According to r²SCAN+rVV10, Ba2BiInS5 (Cmc21) has an average on-site harmonic force constant for barium of 72 N/m, an average on-site harmonic force constant for bismuth of 113 N/m, an average on-site harmonic force constant for indium of 153 N/m and an average on-site harmonic force constant for sulfur of 90 N/m.